First-principles data

We ran DFT-r2SCAN on W_Si at the C core of the vacancy-type Frank partial in SiC in P6₃mc (4H, 1/4[0001] Burgers vector, ⟨11-20⟩ line, (0001) fault, lowest core configuration found, one defect per 12.3 Å of dislocation line) (remark: not checked against measurements) and found that its ε(+1/0) − E_VBM,bulk at the core is 1.07 eV, its ε(+2/+1) − E_VBM in the bulk is 0.77 eV and its ε(+1/0) − E_VBM in the bulk is 1.34 eV.
When gallium on the phosphorus sublattice at the P-core 30° Shockley partial dislocation in BP in F4̄3m (Burgers vector 1/6⟨112⟩, line along ⟨110⟩, glide plane (111), core structure: glide set, with its core atoms paired along the line, one defect per 12.8 Å of line) is calculated with HSE06 on r2SCAN geometries (remark: not checked against measurements; includes the potential of a charged line, which depends on the cell), the ε(-1/-2) − E_VBM,bulk at the core is 0.83 eV.
When substitutional Mn on the Si site at the 90° Shockley partial dislocation in Si in Fd3̄m (Burgers vector 1/6⟨112⟩, line along ⟨110⟩, glide plane (111), core structure: glide set, with the double-period reconstruction, one defect per 15.4 Å of line) is calculated with DFT-r2SCAN (remark: not checked against measurements), the ε(0/-1) − E_VBM,bulk at the core is 0.31 eV, the ε(+1/0) − E_VBM in the bulk is 0.17 eV and the ε(0/-1) − E_VBM in the bulk is 0.51 eV.
We ran DFT-r2SCAN on C_As at the As core of the vacancy-type Frank partial dislocation in GaAs in F4̄3m ((111) stacking fault bounded by a 1/3⟨111⟩ partial running along ⟨110⟩, minimum-energy core found, linear defect density 1 per 16.0 Å) (remark: not checked against measurements; includes the potential of a charged line, which depends on the cell) and found that its ε(+1/-1) − E_VBM,bulk at the core is 0.36 eV.
We ran HSE06 on r2SCAN geometries on carbon on the indium sublattice at the In-core 90° Shockley partial dislocation in InP in F4̄3m (Burgers vector 1/6⟨112⟩, line along ⟨110⟩, glide plane (111), core structure: glide set, with the double-period reconstruction, one defect per 16.7 Å of line) (remark: not checked against measurements; includes the potential of a charged line, which depends on the cell) and found that its ε(+2/0) − E_VBM,bulk at the core is 0.96 eV.
When O on C's site at the Frank partial of interstitial type in C in Fd-3m (Burgers vector 1/3⟨111⟩, line along ⟨110⟩, fault plane (111), core structure: 5/7 ring, with every atom fourfold, one defect per 10.1 Å of line) is calculated with HSE06 on r2SCAN geometries (remark: not checked against measurements), the ε(0/-1) − E_VBM in the bulk is 4.11 eV and the ε(-1/-2) − E_VBM in the bulk is 5.13 eV.
When Mn on Al's site at the Al core of the 30° Shockley partial in AlAs in F-43m (Burgers vector 1/6⟨112⟩, line along ⟨110⟩, glide plane (111), core structure: glide set, with its core atoms paired along the line, one defect per 16.1 Å of line) is calculated with HSE06 on r2SCAN geometries (remark: not checked against measurements; includes the potential of a charged line, which depends on the cell), the ε(+1/-1) − E_VBM,bulk at the core is 1.32 eV.
We ran DFT-r2SCAN on an Al vacancy at the perfect screw dislocation in the basal plane of AlN in P6₃mc (Burgers vector 1/3⟨11-20⟩, line along ⟨11-20⟩, core structure: shuffle set, in the middle of a six-membered ring, one defect per 12.4 Å of line) (remark: not checked against measurements) and found that its ε(-1/-2) − E_VBM in the bulk is 1.91 eV and its ε(-2/-3) − E_VBM in the bulk is 2.32 eV.